Computed values

Calculations on C (space group Fd-3m, no. 227) (in tension along [100], other stresses relaxed) with r2SCAN yield a dilatation at 1% applied strain in tension of 0.8 %, a dilatation at 2.5% applied strain in tension of 2.1 %, a dilatation at 5% applied strain in tension of 4.3 %, a dilatation at 7.5% applied strain in tension of 6.6 %, a dilatation at 10% applied strain in tension of 9.1 % and a dilatation at 12.5% applied strain in tension of 11.5 %. Calculations on the gas-phase dissociative ionization e⁻ + GaMeI → GaMe⁺ + I + 2 e⁻ with ωB97M-V//ωB97X-D3(BJ) (remark: not checked against measurements) yield a 0 K thermochemical limit for the reaction of 9.40 eV. Calculations on the reaction Si2H6(g) + H* → SiH3* + SiH4(g) (exchange with a surface group; the molecule's Si atom gives one of its own H atoms to the leaving group, and takes the surface's) at a surface Ge atom on H-covered Ge(110) (1.36 nm² cell) with transition-state theory on rev-vdW-DF2//r2SCAN+rVV10 (remark: not checked against measurements) yield a log10 of the reaction rate per free site in s⁻¹ from the gas at 1 Torr and 300 °C of -9.5, a log10 of the reaction rate per free site in s⁻¹ from the gas at 1 Torr and 400 °C of -7.6, a log10 of the reaction rate per free site in s⁻¹ from the gas at 1 Torr and 500 °C of -6.2, a log10[k(300 °C)/s⁻¹], starting from the adsorbed state of -1.1, a log10[k(400 °C)/s⁻¹], starting from the adsorbed state of 0.9 and a log10[k(500 °C)/s⁻¹], starting from the adsorbed state of 2.5. With harmonic transition-state theory on r2SCAN+rVV10//rev-vdW-DF2, we obtain for the reaction RuCp2* + O* → Ru(cyclo[CCHCHCHCH])(Cp)* + OH* on Ru(10-15) (remark: the same calculation in rev-vdW-DF2 missed its lab check on barriers; a lower minimum lies just before the saddle) a log10 of the forward reaction rate per site in s⁻¹ at unit coverages and 200 °C of 2.8, a log10 of the forward reaction rate per site in s⁻¹ at unit coverages and 300 °C of 4.6 and a log10 of the forward reaction rate per site in s⁻¹ at unit coverages and 400 °C of 5.9.